Computed values

formula	symmetry	system	method	remark	result
amorphous Si₃N₄ with 4.3 NH₂ and 4.3 NH per 100 Å² of surface	-	reaction [C2H3O2]* + Ru(EtCp)(NC4H4) → EtCp* + [C2H3O2]Ru(NC4H4) (Ru(EtCp)(NC4H4) = (ethylcyclopentadienyl)(pyrrolyl)ruthenium) at a full inhibitor layer of acetic acid (bound by AcOH + NH2* → C2H3O2* + NH3; 4.3 per nm²), surface cell area 1.16 nm², p = 10 Pa	transition-state theory on optB88-vdW//r2SCAN+rVV10	not checked against measurements; from a constrained structure, not a true saddle; its edge-sharing tetrahedra may be unusually reactive; one patch of a glass that a learned potential made; the slab has a lower form; with estimated vibrations	log10 of the rate constant of the reaction from the adsorbed state in s⁻¹ (250 °C) -40.1
the gas-phase reaction Sb(SiMe3)3 + NH3 → Sb(SiMe3)2(NH2) + SiHMe3	-	-	ωB97M-V//PBE0-D3(BJ)	not checked against measurements; the barrier from the reactants' complex may be much higher	activation enthalpy at 298 K (one step, from separated reactants) 242.5 kJ/mol; Gibbs energy of activation at 298 K and 1 bar (one step, from separated reactants) 283 kJ/mol; Gibbs energy of activation at 500 K and 1 bar (one step, from separated reactants) 312 kJ/mol; Gibbs energy of activation at 700 K and 1 bar (one step, from separated reactants) 341 kJ/mol
hydroxylated α-quartz SiO₂(0001) (9.7 geminal silanols per nm²) with 9.7 OH per nm² exchanged for Cl	-	lateral cell area of 1.44 nm²	rev-vdW-DF2//r2SCAN+rVV10	a rebuilt layer, which a real surface needn't reach	shift of the vacuum level from the unmodified surface (against the potential deep in the slab) 0.34 eV
amorphous In-Ga-O with In:Ga = 1:1	-	In atom (bonded to 7 O; to 6 O without the defect; 3.77 Å from the defect) at an O vacancy holding one H (charge +1; as H on metal; the missing O was bonded to 3 In and 1 Ga; nearest metals Ga at 1.9 Å, In at 2.2 Å, In at 2.5 Å, In at 2.8 Å and In at 3.2 Å)	HSE06 on r2SCAN geometries	such values missed their lab check, which had only other elements; a learned potential made the glass	quadrupole coupling C_Q of ¹¹⁵In -231 MHz
an adatom of Se on free-standing monolayer InSe	-	-	HSE06	the same atoms are lower as another defect; such values missed their lab check	transition level above valence band (+1/0) 0.12 eV; transition level below conduction band (+1/0) 2.15 eV; transition level relative to the vacuum level (+1/0) -6.32 eV
CH₃ adlayer on the Ru(101̄5) surface	-	simulation cell of 1.35 nm² in the surface plane	rev-vdW-DF2	-	work function (0.7 per nm²) 4.74 eV; mean Bader charge per adsorbate (0.7 per nm²) -0.28 e; work function (3.0 per nm²) 4.22 eV; mean Bader charge per adsorbate (3.0 per nm²) -0.31 e; work function (4.4 per nm²) 4.06 eV; mean Bader charge per adsorbate (4.4 per nm²) -0.31 e
non-crystalline In–Ga–Zn oxide with [In]:[Ga]:[Zn] = 1:2:1	-	O atom (bonded to 1 In, 1 Ga and 1 Zn; 2.72 Å from the defect) at an O vacancy holding two H (charge +2; as one H on metal and a hydroxyl; the missing O was bonded to 1 In, 2 Ga and 1 Zn; nearest metals Zn at 1.8 Å, In at 2.0 Å, Ga at 2.4 Å, Ga at 2.8 Å and Ga at 3.2 Å)	r²SCAN	not checked against measurements; a learned potential made the glass; includes a lasting rearrangement of the glass; without the cell's charged background, about 0.2 eV higher per unit of positive charge; with the core hole its sign may differ	initial-state O 1s binding-energy shift (relative to its element's mean in the defect-free film) -0.14 eV; initial-state O 1s binding-energy shift (relative to the same atom without the defect) 0.15 eV
amorphous HfO₂ surface bearing 6.7 OH groups per nm²	-	tetrakis(tert-butoxo)hafnium adsorbed on a full inhibitor layer of butanethiol (bound by BuSH + OH* → C4H9S* + H2O; 3.3 per nm²), less one molecule per cell,, lateral cell area: 1.19 nm²	r2SCAN+rVV10	crowded by its periodic images; one patch of a glass that a learned potential made	shortest distance from the molecule's H to an inhibitor's H 2.09 Å; height of the precursor's Hf above the undisturbed layer's top heavy atom 2.3 Å; net Bader charge of the adsorbed molecule 0.01 e
Al3Lu	Pm-3m	Al vacancy	r²SCAN	-	relaxation volume (216-site supercell) 0.4 Å³; distance from the vacant site to the nearest Al atom 2.93 Å
2H-MoSe2 (P63/mmc) with P on 2.08% of the Se sites (6.7×10²⁰ cm⁻³)	-	bulk layered crystal, periodic array of neutral dopants, at the undoped r2SCAN+rVV10 lattice, no spin-orbit coupling	LAK on r2SCAN+rVV10 geometries	not checked against measurements; the sampled k-points may miss some valleys	Fermi level below the valence band edge (undoped host with as many holes in jellium) 0.293 eV
amorphous Al₂O₃ surface bearing 7.2 OH groups per nm²	-	reaction SiMe2(C2H4CF3)(NMe2) → SiMe2(C2H4CF3)* + NMe2* (SiMe2(C2H4CF3)(NMe2) = (dimethylamino)dimethyl(3,3,3-trifluoropropyl)silane), surface cell area 1.11 nm², p = 10 Pa	transition-state theory on optB88-vdW//r2SCAN+rVV10	r2SCAN+rVV10 missed its lab check on sticking probabilities; crowded by its periodic images; one patch of a glass that a learned potential made; other bonds change too; the product can fall back, so it assumes a further step that takes 1 s; the slab has a lower form; with estimated vibrations	log10 of the net rate per site in s⁻¹, ignoring competing reactions (150 °C) -18.5; log10 of the net rate per site in s⁻¹, ignoring competing reactions (250 °C) -18.2; log10 of the net rate per site in s⁻¹, ignoring competing reactions (350 °C) -18.3; log10 of the net rate per site in s⁻¹, ignoring competing reactions (450 °C) -18.3
polar orthorhombic HfO₂ (space group 29) with cation-site Y at 12.5% and compensating O vacancies on 3.12% of the O sublattice	-	single-domain (111) epitaxial film at 0% in-plane biaxial strain, single Hf₂₈Y₄O₆₂ SQS, 1 ∥ long axis, 3 ∥ polarization defined relative to the fluorite phase	LDA	not checked against measurements	elastic constant C11 360 GPa; elastic constant C22 396 GPa; elastic constant C33 399 GPa; elastic constant C23 141 GPa; elastic constant C13 130 GPa; elastic constant C12 158 GPa